BLYP gives Ba2ZrTiO6 (Fm-3m) an E − E(P4/mmm) of -8.58 meV/atom.